Mo₀.₅W₀.₅Te₂/MoTeS van der Waals heterostructure; r2SCAN+rVV10 with HSE06 band edges; electron barrier from the lower sheet into the upper: 0.962 eV
Mo₀.₇₅W₀.₂₅S₂/SnSe₂ van der Waals heterostructure; r2SCAN+rVV10 with HSE06 band edges; electron barrier from the lower sheet into the upper: 0.963 eV